crystal  space group  functional  lightness (L*)  colour parameter a*  CIE 1976 b* coordinate  C*
BaCaRh2Ge2  P4mm  r2SCAN+rVV10  74  1  13  13
CuAu4Ga2  R-3m  DFT-r2SCAN  86  9  17  20
CaLa2MgO  P4/mmm  r2SCAN+rVV10  80  0.00  3  3
CaHfRh4Si4  P4/mmm  DFT-r2SCAN  78  -3  11  11